Simulation summary

compound & system & theory & remark & result \\
\hline
amorphous form of Ga$_2$O$_3$ & Ga atom (bonded to 6 O; 3.85 Å from the defect) at interstitial H (charge -1; as H on metal; nearest metals Ga at 1.7 Å, Ga at 1.9 Å, Ga at 2.8 Å, Ga at 3.2 Å and Ga at 3.3 Å) & HSE06 on r²SCAN geometries & such values missed their lab check; a learned potential made the glass; usually not the lowest form at this charge & quadrupole coupling C_Q of ⁷¹Ga 20.0 MHz \\
amorphous gallium zinc oxide with an atomic Ga:Zn ratio of 1:1 & Ga atom (bonded to 4 O; 3.17 Å from the defect) at interstitial H (charge +1; as a hydroxyl; nearest metals Zn at 2.2 Å, Zn at 2.5 Å, Ga at 2.7 Å, Zn at 2.7 Å and Ga at 2.8 Å) & LAK on r²SCAN geometries & such values missed their lab check; a learned potential made the glass; includes a lasting rearrangement of the glass & quadrupole coupling C_Q of ⁷¹Ga -26.6 MHz \\
amorphous indium gallium oxide with an atomic In:Ga ratio of 2:1 & Ga atom (with a share of the trapped electrons; neighbours O at 1.87, 1.92 and 1.92 Å; nearest metal In at 2.72 Å; 1.68 Å from the defect) at an O vacancy (charge 0; the missing O was bonded to 2 In and 1 Ga; nearest metals Ga at 1.7 Å, In at 1.9 Å, In at 2.4 Å, In at 3.0 Å and Ga at 3.1 Å) & r²SCAN & such values missed their lab check; a learned potential made the glass; the sign means little, as η is near 1 & quadrupole coupling C_Q of ⁷¹Ga 16.4 MHz; field-gradient asymmetry η 0.97 \\
amorphous In-Ga-Zn oxide (In:Ga:Zn = 1:3:2) & Ga atom (bonded to 4 O; 3.47 Å from the defect) at interstitial H (charge +1; as a hydroxyl; nearest metals Ga at 2.4 Å, Zn at 2.6 Å, In at 3.0 Å, Ga at 3.1 Å and Zn at 3.3 Å) & LAK on r²SCAN geometries & such values missed their lab check; a learned potential made the glass; the sign means little, as η is near 1 & quadrupole coupling C_Q of ⁷¹Ga 12.2 MHz \\
amorphous indium gallium oxide with an atomic In:Ga ratio of 1:1 & Ga atom (bonded to 4 O; 3.30 Å from the defect) at interstitial H (charge -1; as a hydroxyl; nearest metals In at 2.4 Å, Ga at 2.6 Å, In at 2.8 Å, Ga at 3.1 Å and Ga at 3.3 Å) & LAK on r²SCAN geometries & such values missed their lab check; a learned potential made the glass; metals trap two of the electrons, and in HSE06 such forms are almost never as stable as charge +1 & quadrupole coupling C_Q of ⁷¹Ga 21.3 MHz \\
amorphous indium gallium oxide with an atomic In:Ga ratio of 1:5 & Ga atom (bonded to 4 O; to 5 O without the defect; 3.95 Å from the defect) at an O vacancy holding one H (charge +1; as H on metal; the missing O was bonded to 1 In and 2 Ga; nearest metals Ga at 1.7 Å, Ga at 1.8 Å, In at 2.6 Å, Ga at 3.3 Å and In at 3.7 Å) & HSE06 on r²SCAN geometries & such values missed their lab check; a learned potential made the glass & quadrupole coupling C_Q of ⁷¹Ga -18.9 MHz \\
amorphous In-Ga-Zn oxide (In:Ga:Zn = 3:2:1) & Ga atom (with a share of the trapped electrons; neighbours O at 1.84, 1.93 and 2.01 Å; nearest metal Zn at 2.39 Å; 1.67 Å from the defect) at an O vacancy with one H 3.5 Å away (charge -1; as H on metal; the missing O was bonded to 1 Ga and 3 Zn; the metals nearest to the vacant site are Zn at 1.5 Å, Ga at 1.7 Å, Zn at 2.0 Å, In at 3.3 Å and Ga at 3.5 Å) & HSE06 on r²SCAN geometries & such values missed their lab check; a learned potential made the glass; metals trap two of the electrons, and in HSE06 such forms are almost never as stable as charge +1 & quadrupole coupling C_Q of ⁷¹Ga -31.2 MHz; field-gradient asymmetry η 0.85 \\
amorphous In-Ga-Zn oxide (In:Ga:Zn = 2:3:1) & Ga atom (bonded to 4 O; to 5 O without the defect; 3.79 Å from the defect) at an O vacancy holding one H (charge -1; as H on metal; the missing O was bonded to 1 In, 1 Ga and 2 Zn; nearest metals Zn at 1.8 Å, Zn at 1.9 Å, Ga at 2.1 Å, In at 2.4 Å and In at 3.4 Å) & LAK on r²SCAN geometries & such values missed their lab check; a learned potential made the glass; metals trap two of the electrons, and in HSE06 such forms are almost never as stable as charge +1 & quadrupole coupling C_Q of ⁷¹Ga -6.1 MHz \\
amorphous gallium zinc oxide with an atomic Ga:Zn ratio of 2:1 & Ga atom (bonded to 4 O at 1.81 to 1.85 Å), defect-free, quenched sample 3 & LAK on r²SCAN geometries & such values missed their lab check; a learned potential made the glass; the sign means little, as η is near 1 & quadrupole coupling C_Q of ⁷¹Ga 5.7 MHz \\
amorphous In-Ga oxide (In:Ga = 1:2) & Ga atom (bonded to 4 O at 1.78 to 1.90 Å), defect-free, quenched sample 3 & LAK on r²SCAN geometries & such values missed their lab check; a learned potential made the glass & quadrupole coupling C_Q of ⁷¹Ga -27.9 MHz \\
amorphous In-Ga-Zn oxide (In:Ga:Zn = 2:1:3) & Ga atom (bonded to 4 O; 3.21 Å from the defect) at an O vacancy holding one H (charge +1; as H on metal; the missing O was bonded to 3 In; nearest metals In at 2.1 Å, In at 2.2 Å, In at 2.6 Å, Ga at 2.7 Å and Ga at 3.2 Å) & LAK on r²SCAN geometries & such values missed their lab check; a learned potential made the glass & quadrupole coupling C_Q of ⁷¹Ga -22.2 MHz \\
amorphous gallium zinc oxide with an atomic Ga:Zn ratio of 5:1 & Ga atom (bonded to 4 O; 3.57 Å from the defect) at an O vacancy (charge 0; the missing O was bonded to 3 Ga; nearest metals Ga at 1.5 Å, Ga at 1.6 Å, Ga at 2.2 Å, Ga at 3.1 Å and Zn at 3.5 Å) & LAK on r²SCAN geometries & such values missed their lab check; a learned potential made the glass & quadrupole coupling C_Q of ⁷¹Ga -16.2 MHz \\